[HSE06] LiCl·H2O (Cmcm, #63), chlorine-on-oxygen antisite defect (ClO): (+/-) level relative to the valence band maximum = 3.39 eV, (+/-) level's depth below the conduction band minimum = 3.56 eV